Simulation summary

Q: What does r²SCAN+rVV10 give for a RuAl(110)/FE-Hf$_{0.5}$Zr$_{0.5}$O$_2$(001) (Pca2_1)/RuAl(110) junction at zero bias (short circuit) (8 cation planes thick, ordered alloy, CsCl-type RuAl strained to fit the film, abrupt single-domain model, polarization counted from cubic fluorite, with 1/2 F added for each outermost cation at its top interface, polarized toward the top interface, planes counted from the interface that the polarization points away from) (remark: not checked against measurements)?
A: The DOS(E$_F$) of cation plane 7 is 0.0038 per eV per cation and the DOS(E$_F$) of cation plane 8 is 0.095 per eV per cation.